{"compound": "Si_Ga near the interface of Al2O3-capped, cation-terminated In0.5Ga0.5As(001)", "system": "3.7 Å beneath interface 1 in In0.5Ga0.5As, upper cation-terminated (001) In0.5Ga0.5As–Al2O3 interface", "method": "TASK", "remark": "one site in one model; shallow levels aren't counted", "stable charge state for EF from EV to EC in In0.5Ga0.5As [e]": 1}